Simulation summary

Calculations on CdAlPTe (space group No. 160) with DFT-PBEsol yield an elastic stiffness c13 of 37.31 GPa, an elastic stiffness c33 of 120.1 GPa, an elastic stiffness c44 of 20.23 GPa, a polycrystalline Poisson's ratio ν (Hill average) of 0.313, a longitudinal acoustic velocity (polycrystalline average) of 4.423 km/s and a shear sound speed (polycrystalline) of 2.309 km/s.
Calculations on Fe6GaIn (space group No. 123) with DFT-r2SCAN yield a bulk modulus K of 140 GPa.